{"formula": "zinc-blende Ge0.5Si0.5", "xc": "r2SCAN+rVV10", "surface energy γ of the (001) face with its energetically favored termination [J m⁻²]": 1.30, "WF of the (001) termination with the lowest surface energy [eV]": 4.86}